1. Ba2CaMoO6 (I4/m): HSE theoretical smallest direct band-gap energy E_g,dir 3.57 eV
2. triclinic strontium copper iridium oxide Sr5CuIr4O18 (P1): r²SCAN shear modulus μ 32 GPa, Young's modulus 84 GPa
3. ScAlSe3 (Pnma): r2SCAN+rVV10 cell volume per atom 25.6 Å^3/atom
4. orthorhombic calcium osmium oxide Ca15OsO16 (Cmcm): the study of doping limits (r2SCAN, against HSE06's band edges) n-type Fermi-level pinning position below the conduction band edge 3.68 eV
5. Gd2Mo3O12 (P213): r2SCAN, with faces that a learned potential relaxed and DFT didn't 5 nm particle formation energy from slabs optimized with a machine learning potential rather than DFT -2.562 eV/atom
6. rhombohedral KCu4Sn2 intermetallic (R-3m): r2SCAN+rVV10 bulk modulus K 52 GPa
7. monoclinic lithium aluminum telluride Li5AlTe4 (P21/m), H interstitial defect (H_{i}): r²SCAN E_b of one added H atom -1.78 eV, ΔV on adding one H atom 4.0 Å³, change in total magnetic moment of the cell on adding one H atom 0.00 Bohr magnetons
8. orthorhombic potassium platinum phosphide K2PtP2 (Cmcm): HSE theoretical E_g 1.18 eV
9. orthorhombic ruthenium tantalum oxide Ru2TaO6 (Cmmm): r²SCAN (remark: the magnetic order is undecided) magnetic moment 0.00 Bohr magnetons per atom
10. Mg6Ni3CdZn2Sb3Te6 (P3m1): r2SCAN+rVV10 cell volume per atom 22.4 Å^3/atom
11. tetragonal copper aluminum phosphide CuAl4P7 (I41/a): r2SCAN+rVV10 formation enthalpy -0.42 eV/atom
12. rhombohedral Ge2 N4 Si1 (R-3), (10-10)-oriented surface: r²SCAN surface energy γ 1.82 J m⁻²
13. monoclinic barium zirconium nitride BaZr4N6 (C2/c): r²SCAN shear modulus μ 49 GPa, Young's modulus 132 GPa
14. monoclinic Ge1 O4 Ti1 (P2/c), (110)-oriented surface: r²SCAN surface energy γ 1.15 J m⁻²
15. tetragonal potassium iridium zinc germanide KIr2ZnGe2 (P4/nmm): r2SCAN+rVV10 shear modulus μ 21 GPa, Young's modulus 49 GPa
16. rhombohedral CaSn3 intermetallic (R-3m): r²SCAN formation enthalpy -0.34 eV/atom; vs lab value: CaSn3 (Pm-3m): formation enthalpy = -43 kcal/mol (298 K)
17. triclinic C2 I2 O2 Os1 (P-1): r2SCAN+rVV10 cell volume per atom 22.8 Å^3/atom
18. cubic barium tantalum oxide BaTaO3 (Pm-3m): r²SCAN bulk modulus K 196 GPa
19. orthorhombic actinium nickel carbide AcNiC2 (Amm2): r²SCAN bulk modulus K 127 GPa
20. rhombohedral copper beryllium silicide Cu3Be8Si (R3m): r²SCAN cell volume per atom 9.0 Å^3/atom
21. monoclinic Ba3 Nb2 O9 (Cm): derived from HSE06, and from the study of self-trapping (r2SCAN, with the carrier's self-interaction removed), with any spin-orbit correction theoretical conduction band minimum relative to the small hole polaron level, with any spin-orbit correction to E_g 2.79 eV
22. trigonal lithium rhenium oxide LiReO4 (P3121): HSE theoretical smallest direct band-gap energy E_g,dir 6.00 eV
23. Ra9Pd6O2 (R-3): r²SCAN shear modulus μ 12 GPa, Young's modulus 31 GPa
24. 2H-MoS2 (P63/mmc): r2SCAN+rVV10 formation enthalpy -0.99 eV/atom; vs lab value: formation enthalpy = -276.01 kJ/mol (298 K)